Simulation summary

| Formula | System | Theory | Mean in-plane Young's modulus of the sheet [N/m] |
|---|---|---|---|
| ZrO<sub>2</sub> | atomically thin sheet | PET-OMat-S (machine-learned potential) | 146.2 |
| InTe | atomically thin sheet | PET-OMAD-S (machine-learned potential) | 40.70 |
| In2TeSe | sheet | DFT-LDA | 49.16 |
| ZrS<sub>2</sub> | atomically thin sheet | MACE-MPA-0 (machine-learned potential) | 71.07 |